Simulation summary

Cl1 N1 Pb1 Sn1 (R3m) / PBE+D3(BJ) / heat of formation: -0.14 eV atom⁻¹
Ge2 Si1 Zr1 (P3m1) / DFT (PBE) / heat of formation: 0.31 eV atom⁻¹
Cd1 Te3 Zn2 (Cm), ordered Cm structure with 44% unlike-atom pairs / PET-OMat-S (machine-learned potential) / heat of formation: -0.46 eV atom⁻¹
BaMn2O3 (Cmmm) / DFT (PBE) / heat of formation: -1.78 eV atom⁻¹
F4 Na1 P1 (R-3m) / r2SCAN meta-GGA / heat of formation: -2.11 eV atom⁻¹
Sr2TiSnO6 (I4/m) / DFT-LDA / heat of formation: -3.12 eV atom⁻¹
S2 Se1 Sn2 Te1 (P3m1), ordered P3m1 structure with 10% unlike-atom pairs / PBE+D3(BJ) / heat of formation: -0.34 eV atom⁻¹
Fe1 Mn1 W2 (P4/mmm) / LAK (remark: doubtful: it includes the strain energy of another functional's geometry) / heat of formation: 0.42 eV atom⁻¹